Relaxed structures from a DFT study of the reaction NiCp(NO)* + H* → Ni(NO)* + CpH* on Ni-terminated δ-Ni2Si(100) (axes b < a < c) precovered with 7.6 H per nm²

They can include metastable forms and reference structures, such as a clean host or a free molecule. Learned potentials proposed many of the starting structures, and made any amorphous part.

A slab (H8Ni48Si24), relaxed in rev-vdW-DF2 with the first 32 atoms held:
80
Lattice="10.2355 0 0 -0.551 10.2207 0 0 0 22.5" pbc="T T F"
Ni 0.311 1.679 6
Ni 7.85 4.234 6
Ni 5.154 6.789 6
Ni 2.457 9.344 6
Ni 4.737 0.949 6.646
Ni 2.041 3.504 6.646
Ni 9.58 6.059 6.646
Ni 6.883 8.614 6.646
Si 9.008 0.055 6.872
Si 6.311 2.61 6.872
Si 3.615 5.165 6.872
Si 0.918 7.72 6.872
Si 2.542 1.332 7.232
Si -0.155 3.887 7.232
Si 7.384 6.443 7.232
Si 4.687 8.998 7.232
Ni 8.507 2.226 7.459
Ni 5.81 4.782 7.459
Ni 3.114 7.337 7.459
Ni 0.417 9.892 7.459
Ni 6.777 0.401 8.104
Ni 4.081 2.956 8.104
Ni 1.384 5.511 8.104
Ni 8.923 8.067 8.104
Ni 0.762 2.154 8.508
Ni 8.3 4.709 8.508
Ni 5.604 7.264 8.508
Ni 2.907 9.819 8.508
Ni 9.268 0.329 9.154
Ni 6.571 2.884 9.154
Ni 3.874 5.439 9.154
Ni 1.178 7.994 9.154
Si 9.815 6.31 9.247
Si 2.305 3.765 9.348
Si 5.002 1.228 9.369
Si 7.134 8.891 9.399
Si 8.75 2.466 9.777
Si 6.037 5.04 9.777
Si 3.361 7.598 9.755
Si 0.661 10.151 9.754
Ni 2.796 1.588 9.947
Ni 0.091 4.114 9.952
Ni 7.6 6.701 9.99
Ni 4.938 9.266 9.954
Ni 1.858 5.934 10.529
Ni 7.209 0.898 10.554
Ni 4.543 3.419 10.565
Ni 9.312 8.562 10.551
Ni 0.38 1.656 11.046
Ni 7.881 4.267 10.962
Ni 5.129 6.856 11.036
Ni 2.447 9.355 11.057
Ni 9.558 5.991 11.437
Ni 4.696 0.913 11.608
Ni 1.989 3.517 11.597
Ni 6.916 8.536 11.69
Si 0.934 7.713 11.82
Si 8.974 0.021 12.109
Si 3.565 5.098 12.163
Si 2.496 1.313 12.283
Ni 8.488 2.228 12.258
Si 6.23 2.531 12.271
Si -0.167 3.894 12.332
Ni 5.816 4.772 12.262
Si 4.612 8.963 12.258
Si 7.451 6.39 12.366
Ni 3.073 7.273 12.424
Ni 0.367 9.835 12.44
Ni 6.757 0.329 12.898
Ni 4.029 2.925 12.899
Ni 1.219 5.661 12.977
Ni 9.182 7.827 13
H 6.227 8.978 13.251
H 9.138 3.018 13.48
H 6.563 5.441 13.493
H 0.091 6.752 13.621
H 0.536 4.519 13.839
H 2.409 6.533 13.755
H -0.318 9.103 13.772
H 8.083 7.043 13.864
